According to r²SCAN, the point defect Ti_Zr (site 1 of 2) in ordered Hf₀.₂Zr₀.₈Co (space group No. 123) (1/16 substitution) (remark: doubtful) has a net spin moment of the cell of 19.48 μB and a largest spin moment on one atom of 1.478 μB.
At the r²SCAN level, the point defect Ge_C in manganese carbonate (space group No. 13) (1/6 substitution) (remark: not the ground state) shows a net spin moment of the cell of 30 μB and a largest spin moment on one atom of 4.384 μB.
According to GGA-PBEsol, the point defect Ru_Co in CoPt₉Pd₂ (space group No. 123) (1/4 substitution) (remark: not the ground state; doubtful) has a net spin moment of the cell of 11.11 μB.
At the optPBE-vdW level, the point defect Vac_V[0] in a sheet of vanadium diselenide (simulation box of 36 atoms) (remark: doubtful: the moment doesn't fit the electron count, so bands are partly filled on this k-mesh) shows a net spin moment of the cell of 4.847 μB and a largest spin moment on one atom of 0.613 μB.
At the DFT-LDA level, the point defect V_N[0] (4-fold site) in Li₃H₃N₂ (space group No. 6) (simulation box of 32 atoms) (remark: doubtful) shows a net spin moment of the cell of 0.333 μB and a largest spin moment on one atom of 0.062 μB.
According to r2SCAN+rVV10, the point defect S_Ag[0] in SrLaAgS₂Te (space group No. 63) (simulation box of 36 atoms) (remark: doubtful) has a net spin moment of the cell of 0.335 μB and a largest spin moment on one atom of 0.079 μB.
At the GGA-PBEsol level, Ge substituting for As (site 1 of 2) in Ba8AgAs5 (space group I-4) (20% Ge) shows a net spin moment of the cell of 1 μB.
At the GGA-PBEsol level, the point defect Mg_In in L21 HoAg₂In (1/8 substitution) shows a net spin moment of the cell of 29.22 μB and a largest spin moment on one atom of 3.607 μB.
According to r2SCAN+rVV10, Br substituting for Se (site 4 of 4) in Zr3S2Se4 (space group P3m1) (1 in 16) (remark: doubtful) has a net spin moment of the cell of 0.285 μB and a largest spin moment on one atom of 0.044 μB.
At the DFT-LDA level, a neutral Se vacancy in RbFeSe2 (space group C2/c) (32-atom cell) shows a net spin moment of the cell of 0.002 μB and a largest spin moment on one atom of 3.212 μB.
According to optB86b-vdW, the point defect V_Zn[0] (site 4 of 6) in MgZn₆S₇ (space group No. 160) (simulation box of 42 atoms) (remark: doubtful: the moment doesn't fit the electron count, so bands are partly filled on this k-mesh) has a net spin moment of the cell of 0.875 μB and a largest spin moment on one atom of 0.139 μB.
According to optB88-vdW, the point defect Si_Mo in molybdenum(VI) oxide-II (1/8 substitution) has a net spin moment of the cell of 2 μB and a largest spin moment on one atom of 1.161 μB.
At the r²SCAN level, the point defect Pd_Cu in chalcopyrite copper gallium sulfide (1/8 substitution) shows a net spin moment of the cell of 1 μB and a largest spin moment on one atom of 0.420 μB.
At the r²SCAN level, the point defect V_N[0] (next to 3 Hf and 2 Zr) in Hf₂ZrN₄ (space group No. 63) (simulation box of 42 atoms) (remark: doubtful) shows a net spin moment of the cell of 0.000 μB and a largest spin moment on one atom of 0.000 μB.
At the r2SCAN+rVV10 level, the point defect Hᵢ[0] in MnZn₂O₃ (space group No. 9) (simulation box of 36 atoms) (remark: doubtful) shows a net spin moment of the cell of 0.033 μB and a largest spin moment on one atom of 4.104 μB.
At the r2SCAN+rVV10 level, the point defect Mnᵢ[0] in SrMnTeO₆ (space group No. 149) (simulation box of 27 atoms) shows a net spin moment of the cell of 16 μB and a largest spin moment on one atom of 4.071 μB.
At the GGA-PBEsol level, the point defect Ge_P in Mg₂Si₂PAs₃ (space group No. 5) (1/4 substitution) shows a net spin moment of the cell of 1 μB and a largest spin moment on one atom of 0.210 μB.
According to HSE, the point defect Mn_Pd (site 2 of 4) in Pd₉Ni₂Te (space group No. 123) (1/18 substitution) has a net spin moment of the cell of 13.8 μB and a largest spin moment on one atom of 4.377 μB.
According to r²SCAN, the point defect Pb_Sb (7-fold site) in RbSb (space group No. 19) (1/16 substitution) has a net spin moment of the cell of 1 μB and a largest spin moment on one atom of 0.265 μB.
At the MVS level, the point defect Br_Cl in CrFCl₂ (space group No. 71) (1/16 substitution) shows a net spin moment of the cell of 0.000 μB and a largest spin moment on one atom of 2.923 μB.
At the r²SCAN level, the point defect Fe_Ni in Rb₂CdNiF₆ (space group No. 225) (1/4 substitution) (remark: not the ground state) shows a net spin moment of the cell of 10 μB and a largest spin moment on one atom of 3.674 μB.
At the LAK level, Re substituting for Sn in rock-salt SnTe (space group Fm-3m) (1 in 16) (remark: doubtful) shows a net spin moment of the cell of 1.005 μB.
According to MS-PBEl, As substituting for O (4-fold site) in A-type Y2O3 (space group P-3m1) (11.1% As) has a net spin moment of the cell of 1 μB and a largest spin moment on one atom of 0.262 μB.
According to r²SCAN, the point defect V_N[0] (site 3 of 8) in In₂GaAl₅N₈ (space group No. 8) (simulation box of 32 atoms) (remark: doubtful: the moment doesn't fit the electron count, so bands are partly filled on this k-mesh) has a net spin moment of the cell of 0.889 μB and a largest spin moment on one atom of 0.049 μB.
At the PBEsol+D3 level, a neutral La vacancy in rhombohedral LaGaO3 (space group R-3c) (30-atom cell) shows a net spin moment of the cell of 3 μB and a largest spin moment on one atom of 0.616 μB.
At the r2SCAN+rVV10 level, the point defect Co_Ru (site 4 of 9) in Ru₉Ir₅ (space group No. 156) (doped with 3.7% cobalt) (remark: doubtful) shows a net spin moment of the cell of 1.505 μB.
According to PBEsol+SOC, the point defect Ag_Ti (site 1 of 2) in hexagonal BTO (1/6 substitution) has a net spin moment of the cell of 1 μB, a largest spin moment on one atom of 0.317 μB and a largest orbital moment on one atom, in size of 0.038 μB.
According to r²SCAN, the point defect As_Mn[0] in H₂MnAsO₅ (space group No. 15) (simulation box of 36 atoms) (remark: not the ground state) has a net spin moment of the cell of 12 μB and a largest spin moment on one atom of 3.436 μB.
According to GGA-PBEsol, the point defect Al_Co in CdCo₂F₆ (space group No. 162) (1/6 substitution) (remark: doubtful: it relaxed to a cell whose proportions differ from the given one's by over 8%) has a net spin moment of the cell of 14 μB and a largest spin moment on one atom of 2.508 μB.
According to EV93, Mn substituting for Li in LiNbO2 (space group P63/mmc) (1 in 8) has a net spin moment of the cell of 4.001 μB and a largest spin moment on one atom of 4.257 μB.
At the SCAN level, the point defect Se_Cl (site 2 of 3) in α-technetium trichloride (1/18 substitution) shows a net spin moment of the cell of 1 μB and a largest spin moment on one atom of 0.427 μB.
According to MS0, the point defect Ni_Pt in TiCoPtAl (space group No. 160) (1/8 substitution) has a net spin moment of the cell of 0.003 μB and a largest spin moment on one atom of 1.660 μB.